Calculated properties

Q: What does DFT (r2SCAN) give for a Ga atom (bonded to 4 O; to 5 O without the defect; 2.68 Å from the defect) at an O vacancy holding one H (charge -1; as H on metal; the missing O was bonded to 2 In and 1 Ga; nearest metals In at 1.9 Å, In at 1.9 Å, Ga at 1.9 Å, In at 3.3 Å and Ga at 3.5 Å) in amorphous In-Ga oxide (In:Ga = 1:2) (remark: not checked against measurements; a learned potential made the glass; metals trap two of the electrons, and in HSE06 such forms are almost never as stable as charge +1; without the cell's charged background, about 0.2 eV higher per unit of positive charge; with the core hole its sign may differ)?
A: The initial-state Ga 1s core-level shift (CLS) from the mean Ga binding energy in the defect-free film is 0.30 eV and the initial-state Ga 1s core-level binding energy shift relative to the same atom in the defect-free structure is 0.19 eV.

Task: estimate the DFT (r2SCAN) result for a Ga atom (bonded to 5 O; 3.87 Å from the defect) at an O vacancy with one H 3.0 Å away (charge -1; as H on metal; the missing O was bonded to 2 Ga and 2 Zn; the metals nearest to the vacant site are Ga at 1.1 Å, Ga at 1.7 Å, Zn at 2.5 Å, Ga at 3.2 Å and Zn at 3.4 Å) in amorphous Ga-Zn-O with Ga:Zn = 2:1 (remark: not checked against measurements; a learned potential made the glass; metals trap two of the electrons; includes a lasting rearrangement of the glass; without the cell's charged background, about 0.2 eV higher per unit of positive charge; with the core hole its sign may differ).
Answer: initial-state Ga 1s core-level shift (CLS) from the mean Ga binding energy in the defect-free film -0.29 eV and initial-state Ga 1s core-level binding energy shift relative to the same atom in the defect-free structure 0.14 eV